crystal; method; remark; result
junction between Al0.8125Ga0.1875N and In0.0625Al0.9375N on AlN(0001); HSE06+SOC; this method failed a lab check: barrier for holes; valence-band edge of the first layer above that of the second layer -0.112 eV
junction between KNbO3 and Sr0.5Pb0.5Hf0.5Sn0.5O3 on KNbO3(001); a dielectric-dependent hybrid+SOC; -; "valence-band edge of the first layer above that of the second layer -0.533 eV; theoretical band gap of the first layer 2.889 eV; theoretical band gap of the second layer 4.164 eV"
junction between β-Al0.75Ga1.25O3 and β-Al0.25Ga1.75O3 on β-Ga2O3(001); a dielectric-dependent hybrid+SOC; this method failed a lab check: barrier for holes; valence-band edge of the first layer above that of the second layer -0.045 eV
junction between β-Al0.25In0.5Ga1.25O3 and β-Ga2O3 on β-Al0.5In0.25Ga1.25O3(−201); a dielectric-dependent hybrid+SOC; this method failed a lab check: barrier for holes; valence-band edge of the first layer above that of the second layer 0.328 eV